Calculated properties

1. Ag(111) (clean surface), ordered monolayer of the thiol C11H24OS (R-SH → RS* + ½ H2, R = 11-hydroxyundecyl), 3.97 molecules per nm², 2 per cell: rev-vdW-DF2 (remark: this kind of calculation missed its lab check; without the metal adatoms that real thiolates bind) monolayer thickness (top atom of the uncoated surface to top atom of the molecules, excluding H) 12.0 Å
2. α-cristobalite SiO2(101) with a single-silanol density of 4.9 nm⁻², band of the O-H stretch of weakly hydrogen-bonded OH bonded to Si (the higher in wavenumber of 2 such; 2 modes per cell) at the reacting site before the step Zr-O-H* + HfCl4 → Zr-O-HfCl3* + HCl (earlier: ZrCl4 binds at O-H and loses Cl as HCl, then H2O replaces the grafted group's Cl with OH, releasing HCl (three times)), 1.6 nm² cell: rev-vdW-DF2 average length of the stretching bonds 0.976 Å
3. CuAu-type InGaAs2, H_i–Zn_Ga center, In and Ga in alternate (001) planes (the real alloy is mostly random), charge 0, Cs symmetry, local vibrational mode: the 2nd highest of 3, a bend or wag of H across its bond to As: r2SCAN meta-GGA harmonic vibrational frequency 492 cm^-1, harmonic vibrational frequency (64-site supercell, single k-point) 503 cm^-1, wavenumber ν̃ in the harmonic approximation for ²H on the defect's H site 357 cm^-1
4. beta-gallium oxide (C2/m, monoclinic), point defect Se_O, on the O site with 3 Ga neighbours at a mean 1.91 Å, net spin 0 μB at charge +4 and 1 μB at charge +3, in a metastable form at charge +4: HISS (remark: it has rearranged away from the named sites; a lower electronic state was found; one charge is never the lowest (negative U); such values missed their lab check) vertical emission energy for radiative capture of an electron by the defect in charge state +4 0.95 eV
5. substitutional fluorine impurity (F_O) in an amorphous oxide of In and Zn in the atomic ratio 1:1, mean over sites: HSE06 + transition-state theory with r²SCAN prefactors (remark: a learned potential made the glass; not checked against measurements; a lower hop is often missed; one hop doesn't show how mobile it is) log10 of the F hopping rate in s⁻¹ over the lowest barrier, charge state +1, at 100 °C -10.8, log10 of the F hopping rate in s⁻¹ over the lowest barrier, charge state +1, at 250 °C -3.9, log10 of the F hopping rate in s⁻¹ over the lowest barrier, charge state +1, at 400 °C -0.1
6. a-InZnO (In:Zn = 1:5), O atom (bonded to 4 Zn; 3.71 Å from the defect) at an O vacancy (charge +2; the missing O was bonded to 2 In and 2 Zn; nearest metals Zn at 2.0 Å, In at 2.4 Å, Zn at 2.6 Å, In at 2.9 Å and Zn at 3.3 Å): LAK on r²SCAN geometries (remark: such values missed their lab check; a learned potential made the glass) electric quadrupole coupling constant C_Q of the O-17 nucleus -2.26 MHz
7. ruthenium aluminide (Pm-3m, cubic), Ti-Ti pair (Ti on Al's site), CsCl type structure, 108-site supercell: PBEsol on rescaled r²SCAN geometries (remark: not checked against measurements) maximum binding energy among the configurations examined (attraction positive) -0.031 eV
8. a shorted capacitor of wurtzite Zn0.67Mg0.33O (0001) between Ir-ended IrAl(001) electrodes, 8 cation planes thick, ordered alloy with zigzag chains of the rarer cation, CsCl-type IrAl strained to fit the film, abrupt single-domain model: PBEsol with a finer k-mesh on r²SCAN+rVV10 geometries (remark: the same calculation in r2SCAN+rVV10 missed its lab check; the electrode is strained by up to 6.2%; a band edge is near the Fermi level in r2SCAN+rVV10, so carriers may spill into the film; includes any change in the interface's bonding) change in electron Schottky barrier height on polarization reversal (P away from minus toward the electrode) -0.74 eV
9. substitutionally Ta-doped Zn2SnO4 (P4122) (6.25% of Zn sites, 1.5×10²¹ cm⁻³), periodic array of neutral dopants, site beside 6 O, at the undoped r2SCAN lattice, site symmetry 1, no spin-orbit coupling: LAK on r²SCAN geometries (remark: not checked against measurements; its carriers are neither clearly free nor bound) calculated mean energy of the lowest minority-channel dopant-induced gap band relative to the valence-band maximum 0.11 eV, calculated lowest minority-spin in-gap impurity band, lower edge relative to the valence band maximum 0.01 eV, calculated lowest spin-minority gap impurity band, upper edge above the VBM 0.22 eV, occupancy of the lowest minority-spin impurity band in the band gap 100 %, Ta weight of the lowest minority-spin impurity band in the band gap 1 %, neighbor-atom character around Ta of the lowest in-gap impurity band in the minority-spin channel 7 %
10. CO2 adsorbed on Si/Ti-terminated Ti5Si3(0001): rev-vdW-DF2 (remark: this method missed its lab check on binding energies; the program warned about an electronic state) Gibbs free energy change on adsorption (harmonic) at 200 °C and 10 Pa -1.08 eV, Gibbs free energy change on adsorption (harmonic) at 300 °C and 10 Pa -0.83 eV, Gibbs free energy change on adsorption (harmonic) at 400 °C and 10 Pa -0.59 eV
11. adsorbate-free m-ZrO2(001), etch step CCl4(g) → CCl3 (near the surface, with no covalent bond to it) + Cl (on 2 Zr), where the CCl3 is held as a cation (CCl4 breaking its C-Cl bond), 1.07 nm² cell: r²SCAN+rVV10 (remark: the surface is metastable, as it has a lower form) ΔZPE_ads (before reaction) 0.01 eV, zero-point energy correction to the reaction energy, from separated reactants to product 0.02 eV
12. amorphous 1:1:2 indium-gallium-zinc oxide, O atom (bonded to 1 Ga and 2 Zn; 3.20 Å from the defect) at interstitial H (charge -1; as H on metal; nearest metals Zn at 1.6 Å, Zn at 1.9 Å, Ga at 2.5 Å, Zn at 2.6 Å and Ga at 3.0 Å): r2SCAN meta-GGA (remark: not checked against measurements; a learned potential made the glass; usually not the lowest form at this charge; without the cell's charged background, about 0.2 eV higher per unit of positive charge; with the core hole its sign may differ) initial-state O 1s core-level binding energy shift relative to the O average in the defect-free film -0.27 eV, ΔE_B(O 1s, initial state) with respect to the same site in the defect-free cell 0.10 eV
13. amorphous HfO2 with 6.7 OH per nm², then modified (added HF: 6.7 per nm²), recoil ejection of H2O from the surface, kick along the outward normal to the group H2O as a whole, which has no covalent bonds to the surface and whose H is outermost, 1.19 nm² cell at 0 K: RPBE on r²SCAN geometries (remark: not checked against measurements; a learned potential made the glass) unrelaxed removal energy of neutral H2O (all atoms fixed) 0.67 eV
14. iridium monosilicide (Pnma, orthorhombic), interstitial Be (Be_i) diffusion, axes b < a < c: optB86b-vdW on r²SCAN geometries (remark: not checked against measurements) activation energy for migration in three dimensions 1.58 eV, solution energy at the highest saddle point, relative to bulk Be 1.45 eV
15. Pt(111) (clean surface), ordered monolayer of the phosphonic acid C11H25O4P (R-PO(OH)2 → RPO3H* + ½ H2, R = 11-hydroxyundecyl), 5 molecules per nm², 1 per cell: rev-vdW-DF2 (remark: this kind of calculation missed its lab check; such changes were mostly too negative; includes a rearrangement of the surface) work-function modification Δϕ due to the coating -1.96 eV
16. solid Lu(C10H10F7O2)3(phen) (C10H10F7O2 has SMILES CC(C)(C)C(=O)C=C([O-])C(F)(F)C(F)(F)C(F)(F)F), molecular crystal, space group P21/c, 4 formula units per primitive cell, hypothetical packing copied from the Dy analogue: rev-vdW-DF2 mean Lu-O bond length 2.261 Å, mean Lu-N bond length 2.513 Å, shortest intermolecular C···H distance 2.76 Å, shortest intermolecular F···H distance 2.48 Å, closest approach of carbon atoms in different molecules 3.41 Å
17. (Li, In)-codoped ZnO in the rocksalt structure (16.7% and 16.7% of cation sites, respectively), stress-free, one quasi-random Zn32Li8In8O48 cell: HSE06 on r²SCAN+rVV10 geometries (remark: this method missed its lab check) calculated band-gap energy (counting any defect levels) 2.72 eV
18. added Ta atom in a-Pd80Si20, relaxed from the largest voids, mean over sites: RPBE on r²SCAN geometries (remark: not checked against measurements; a learned potential made the glass) solution energy with respect to elemental bulk Ta -0.34 eV
19. SiH(NMe2)3 adsorbed on 4H-SiC(0001), with one H on each top Si atom, coverage 1.02 per nm², intact: r²SCAN+rVV10 shortest nonbonded H···H distance between adsorbate and surface 2.28 Å
20. Si(001)-2×1 with H termination, reaction GeH3SiH3(g) + H* → SiH3* + GeH4(g) (exchange with a surface group; the molecule's Si atom gives one of its own H atoms to the leaving group, and takes the surface's) at a surface Ge atom next to Si, 2.36 nm² cell: RPBE//r²SCAN+rVV10 (remark: not checked against measurements) reactant adsorption energy (negative if bound) 0.38 eV, reaction energy with reactants and products at infinite separation -0.10 eV, energy of reaction with all products still adsorbed, relative to the isolated reactants 0.06 eV, energy of desorption of the volatile reaction product -0.17 eV
21. a-InGaO (In:Ga = 1:2), O atom (bonded to 2 In and 1 Ga; 3.91 Å from the defect) at interstitial H (charge +1; as a hydroxyl; nearest metals Ga at 2.2 Å, Ga at 2.4 Å, Ga at 2.5 Å, In at 2.9 Å and Ga at 3.3 Å): r2SCAN meta-GGA (remark: such values missed their lab check; a learned potential made the glass) electric quadrupole coupling constant C_Q of the O-17 nucleus 3.98 MHz, electric-field-gradient (EFG) asymmetry η 0.48
22. diamond (carbon), O_C–Be_C center, in its lowest form at each charge: r2SCAN meta-GGA relaxation volume of the defect with charge -1, electron chemical potential at the VBM 5.7 Å3, relaxation volume for q = -1, E_F at the CBM 4.8 Å3, lowest (most negative or least positive) strain derivative of the formation energy among defect orientations, (001) biaxial tension, charge state -1, Fermi level at the valence band maximum -316 meV/%, (dE_f/dε_∥)_max over orientations, (001) biaxial strain, tension positive, q = -1, E_F = E_VBM -220 meV/%, strain sensitivity of the defect formation energy under [110] uniaxial tensile stress, signed minimum over orientations (q = -1, Fermi level at VBM) -249 meV/%, formation energy change per unit tensile strain under [110] uniaxial stress, highest value over orientations, q = -1, E_F at the valence band maximum -63 meV/%
23. third intermediate (INT3) in the aqueous HF cleavage of the Si-N bond of SiF3-NHCH3, a cluster model of SiCN, 3 further explicit waters, etchant at 1 mol/L, associative path; at this point: adduct: B3LYP-D4/C-PCM distance between the central Si and the leaving N 1.944 Å, new Si–O bond length 1.882 Å, ∠(new bond, bond to LG) 87 deg
24. low-density a-InGaZnO4 (ρ = 5.53 g/cm³), O atom (bonded to 1 Ga and 2 Zn; 3.10 Å from the defect) at an O vacancy holding one H (charge -1; as H on metal; the missing O was bonded to 1 Ga and 2 Zn; nearest metals Zn at 1.2 Å, Zn at 1.8 Å, Ga at 1.9 Å, Zn at 3.3 Å and Ga at 3.8 Å): HSE06 on r²SCAN geometries (remark: such values missed their lab check; a learned potential made the glass; it may ionize in a larger cell; metals trap two of the electrons, and in HSE06 such forms are almost never as stable as charge +1) electric quadrupole coupling constant C_Q of the O-17 nucleus 5.31 MHz
25. aqueous-phase complexation reaction Pt(OH)4(H2O)2 + C3H4O4 ⇌ Pt(C3H2O4)(OH)2(H2O)2 + 2 H2O, ligand, in any protonation state: malonate: PBE0-D3(BJ)/SMD//B3LYP-D4 with 12 explicit outer waters (remark: not checked against measurements, and ωB97M-V/SMD's mean absolute error on binding constants is 2.5 log units) base-10 logarithm of the equilibrium constant at 25 °C 9.6
26. anatase TiO2 supercell of 16 formula units with 1 W substituting for Ti and 2 N for O, lowest arrangement found, stress-free, space group Pm: HSE06 on r²SCAN+rVV10 geometries (remark: not checked against measurements) calculated band-gap energy 3.13 eV
27. ditantalum nitride (P-31m, trigonal), interstitial Br (Br_i) diffusion, at the highest saddle for diffusion in three dimensions, Br next to 5 Ta and 3 N, host Ta displaced off the lattice sites: r2SCAN meta-GGA (remark: rough, from a coarse k-mesh) defect relaxation volume 26.9 Å3
28. the reaction NH3* → NH2* + H* on Ir(211) precovered with 1.8 CH2CHCH2 per nm², 1.09 nm² cell: RPBE//rev-vdW-DF2 activation energy (E_a) relative to the adsorbed reactant state 0.93 eV, reverse barrier referenced to the products adsorbed separately 1.59 eV, change in transition-state energy from the clean surface, with both energies relative to the gas 0.35 eV
29. m-ZrO2 (001) slab in vacuum (P21/c, 6 cation layers), 2×1 cell, bare, doped with 1 Be for Zr and 1 O vacancy per 54 Å² cell, dopants in the outermost cation layer: one-shot HSE06 on r²SCAN+rVV10 orbitals and geometries (remark: not checked against measurements) Be incorporation energy per Be (wurtzite BeO in, monoclinic ZrO2 out) 0.655 eV per Be
30. gas-phase abstraction Sc(Me-amd)3 + CH3 → Sc(CH3NC(CH3)NCH2)(Me-amd)2 + CH4, Me-amd: N,N'-dimethylacetamidinate: transition-state theory with Eckart tunneling on ωB97M-V//ωB97X-D3(BJ) (remark: not checked against measurements) base-10 logarithm of the high-pressure-limit probability of reaction per collision at 100 °C -7.6, base-10 logarithm of the high-pressure-limit probability of reaction per collision at 200 °C -7.0, base-10 logarithm of the high-pressure-limit probability of reaction per collision at 300 °C -6.5, base-10 logarithm of the high-pressure-limit probability of reaction per collision at 400 °C -6.1
31. clean GaN(10-10) surface, F atom (bonded to Si, and to Ga of the surface; F-Si 1.76 Å, F-surface Ga 2.04 Å) of intact adsorbed SiF4, coverage 1.01 per nm²: r²SCAN on r²SCAN+rVV10 geometries (remark: partly dissociated, with a bond stretched by over 18%) ground-state Bader charge of F -0.84 e, final-state partial charge on F from Bader analysis, including the charge of the core hole -0.06 e, change in adsorbate Bader electron population from the ground state to the core-hole state (overestimates electron transfer) 0.19
32. gaseous C2H5Br, name: bromoethane: G0W0@ωB97X-D3(BJ)//ωB97X-D3(BJ) E_B of occupied level 1 (numbered from the HOMO, degenerate levels grouped) 10.4 eV, E_B of occupied level 2 (numbered from the HOMO, degenerate levels grouped) 12.6 eV, E_B of occupied level 3 (numbered from the HOMO, degenerate levels grouped) 13.6 eV, E_B of occupied level 4 (numbered from the HOMO, degenerate levels grouped) 14.2 eV, E_B of occupied level 5 (numbered from the HOMO, degenerate levels grouped) 15.5 eV, E_B of occupied level 6 (numbered from the HOMO, degenerate levels grouped) 16.4 eV